At the PBEsol+SOC level, Hf2Cu2SnSiAsP (I212121) (remark: doubtful: it includes the strain energy of another functional's geometry) shows an enthalpy of mixing ΔH$_{mix}$ from the P-4m2 end members Hf$_2$Cu$_2$SnSiAs$_2$ and Hf$_2$Cu$_2$SnSiP$_2$ of 4.790 meV/atom.